Computed values

* N4S4O2 in P2_1/c, monoclinic: r2SCAN+rVV10 magnetic moment 0.00 μB per atom
* Pt3Ta2Se8 in Pbam, orthorhombic: r2SCAN+rVV10 crystallographic density Dx 9.01 g/cm³, decomposition energy ΔEd (compound minus competing phases) -41 meV atom⁻¹, cohesive energy (E_coh) 5.07 eV atom⁻¹
* ordered Ba0.75Ca0.25O in Amm2, orthorhombic: r²SCAN volume 20.1 A^3/atom
* Al3Sc9O2 in P-3m1, trigonal, (0001) face: r2SCAN+rVV10 surface formation energy 1.50 J m-2
* TlNa5F8 in I-4, tetragonal: r2SCAN+rVV10 volume 11.6 A^3/atom
* monoclinic HfO2 in P21/c, interstitial Na: the study of a defect (r2SCAN, against HSE06's band edges, with one trapped carrier's self-interaction removed) E_form (mid-gap Fermi level, growth conditions favoring the defect) 1.11 eV, formation energy of the interstitial with the Fermi level at midgap, referenced to the pure element 1.11 eV
* KSrTa2O6 in P4/mmm, (101) surface: GGA-PBEsol electron work function 2.69 eV
* SnIn5Sb3Te in P1, triclinic: r²SCAN lowest E_f (antisite pair) 0.07 eV